DFT results

r²SCAN+rVV10 run on Mg4AgCu(100) (No. 97), 6.5 Å film finished: work function Φ = 3.36 eV
TASK run on Zr2RuZn (P4/mmm), (110) surface, 9.2 Å film finished: work function Φ = 3.74 eV
BLYP run on RuIr3 (R-3m), (10-10) surface, 7.8 Å film finished: work function Φ = 4.56 eV
r2SCAN meta-GGA run on Fe7Pt6(10-11) (No. 166), 8.1 Å film finished: work function Φ = 4.75 eV